First-principles data

When CdGeO3 ilmenite (space group R-3) is calculated with r2SCAN meta-GGA, the net magnetic moment is 0.00 μB/atom.
When Na2LiAlP2 (space group #72) is calculated with r2SCAN+rVV10, the density is 2.09 g/cm³, the energy above competing phases is 7 meV/atom and the cohesive energy is 3.22 eV/atom.
We ran r2SCAN meta-GGA on Hf2ZrN (space group #65) and found that its surface energy of the lowest termination of the easiest face at the N-rich limit is 1.90 J/m² and its work function of the lowest termination of the easiest face at the N-rich limit is 4.10 eV.
We ran r2SCAN meta-GGA on PrCuGe2 (space group #63) and found that its bulk modulus is 92 GPa.
When AsS2 (space group #5) is calculated with optB86b-vdW, the net magnetic moment is 0.00 μB/atom.
We ran r2SCAN meta-GGA on the (201) facet of MgIrSi (space group #62) and found that its work function is 4.09 eV.
We ran r2SCAN meta-GGA on MnFe4Al (space group P-1) and found that its net magnetic moment is 2.27 μB/atom.
When InGa3O6 (space group #8) is calculated with a learned potential, on slabs that it relaxed and DFT didn't, the mean surface energy of the equilibrium shape, from slabs that a learned potential relaxed and DFT didn't is 1.15 J/m², the share of the equilibrium shape on its main form of face, from slabs that a learned potential relaxed and DFT didn't is 45 %, the flatness of the equilibrium shape, from slabs that a learned potential relaxed and DFT didn't is 1.69, the elongation of the equilibrium shape, from slabs that a learned potential relaxed and DFT didn't is 1.16 and the sphericity of the equilibrium shape, from slabs that a learned potential relaxed and DFT didn't is 0.83.
We ran r2SCAN meta-GGA on Y5Ga2Sb2 (space group #64) and found that its shear modulus is 37 GPa and its Young's modulus is 93 GPa.
We ran r2SCAN meta-GGA on interstitial Cl (Cl_i) in Zr2Ti2GaC3 (space group #194) (remark: with one Ga atom pushed out of its site) and found that its volume that one added Cl atom takes up is 10.8 Å³.
When the (001) facet of Ti3SnO8 (space group #3) (against: GaAs) is calculated with r2SCAN meta-GGA, the semilocal ionisation energy is 7.47 eV and the semilocal electron affinity is 4.62 eV.
When a neutral N vacancy (V_N) in Sr5Ti2N6 (space group #2) (N-rich) is calculated with r2SCAN meta-GGA, the formation energy is 3.24 eV.
We ran r2SCAN meta-GGA on antifluorite potassium oxide and found that its net magnetic moment is 0.00 μB/atom.
We ran G0W0@r2SCAN (with r2SCAN's spin-orbit coupling added) on Mg3ZnTe4 (space group #215) and found that its calculated least direct gap by G0W0 with spin-orbit coupling is 3.23 eV and its calculated excess of the least direct gap over the band gap by G0W0 with spin-orbit coupling is 0.00 eV.
We ran HSE06 hybrid DFT on ZnGa3ON3 (space group P3m1) and found that its calculated least direct gap is 2.73 eV.
When inverse spinel nickel aluminate (space group #74) is calculated with HSE06 hybrid DFT, the formation energy is -2.68 eV/atom. As measured, NiAl2O4 (cubic, Fd-3m) has a formation enthalpy of -1920.5 kJ/mol (298 K).